Simulation summary

crystal & symmetry & case & lab value & theory & remark & E$_{form}$ [eV/atom] \\
\hline
Be$_{3}$N$_{2}$ & No. 194 & - & formation enthalpy -571.1 kJ/mol (hexagonal, 298.15 K) & r2SCAN meta-GGA & - & -1.2 \\
AlSbF$_{6}$ & No. 12 & - & - & r2SCAN meta-GGA & - & -3.1 \\
Pb$_{2}$SrTe$_{3}$ & No. 164 & - & - & DFT-LDA & doubtful: it includes the strain energy of another functional's geometry & -0.8 \\
thortveitite-type Co$_{2}$As$_{2}$O$_{7}$ & - & - & - & r2SCAN meta-GGA & - & -1.3 \\
VLaO$_{4}$ & No. 88 & initial space group C2/c & - & vdW-DF2 & - & -3.4 \\
VIn$_{3}$Se$_{4}$ & No. 217 & - & - & r2SCAN meta-GGA & - & -0.5 \\
SnHgCu$_{2}$SSe$_{3}$ & No. 8 & - & - & DFT (PBEsol) & - & -0.3 \\
PtY$_{2}$N$_{2}$ & No. 139 & - & - & MACE-MPA-0 (machine-learned potential) & - & -1.4 \\
Pb2ZnSn2S5 & R-3m & - & - & DFT (PBEsol) & - & -0.5 \\
K$_{3}$HF$_{2}$ & No. 164 & - & - & r2SCAN meta-GGA & - & -2.0 \\
Ir$_{3}$V & No. 59 & - & - & DFT (PBEsol) & - & -0.5 \\
HgCd$_{6}$Se$_{3}$Te$_{4}$ & No. 160 & - & - & r2SCAN meta-GGA & - & -0.6 \\
Rb$_{2}$SeCl$_{4}$Br$_{2}$ & No. 139 & - & - & rSCAN & - & -1.2 \\
La$_{2}$AsBi & No. 166 & - & - & MACE-MPA-0 (machine-learned potential) & - & -1.3 \\
LiGeNO & No. 59 & - & - & BLYP & - & -1.0 \\
Na$_{2}$KCsTe$_{2}$ & No. 164 & - & - & DFT-LDA & - & -1.0 \\
ReVS3Se & P3m1 & - & - & rVV10 & - & -0.6 \\
Ti3Mo2 & R-3m & - & - & DFT (PBEsol) & - & -0.1 \\
K$_{2}$RbCsBr$_{4}$ & No. 10 & - & - & TPSS & doubtful: it includes the strain energy of another functional's geometry & -1.9 \\
Nb$_{2}$LiKO$_{6}$ & No. 146 & - & - & MS2 & - & -2.7 \\
Pb$_{2}$GeTe$_{2}$F$_{2}$ & No. 115 & - & - & PET-MAD-S 1.6 (machine-learned potential) & - & -1.1 \\
Li$_{3}$NaRb$_{2}$H$_{6}$ & No. 5 & - & - & r2SCAN meta-GGA & - & -0.3 \\
Cs2K2ZnBiP & R3m & - & - & DFT (PBEsol) & - & -0.3 \\
Ga4SbAsBi2 & I-4 & - & - & r²SCAN+D4 & doubtful: it includes the strain energy of another functional's geometry & -0.1 \\